Simulation summary

crystal & system & method & quadrupole coupling eQVzz/h of ¹¹⁵In [MHz] & net spin on the atom (in its Voronoi cell) [electrons] \\
\hline
bixbyite indium oxide & zinc on the indium site complexed with fluorine on the oxygen site, charge +1, spin 1/2, on the In site with 6 O at a mean 2.19 Å, about C1 symmetry, nucleus: In with 6 O at 2.12 to 2.39 Å, 4.78 Å from the atom with the most spin & PBEsol on HSE06 geometries & -106 & -0.001 \\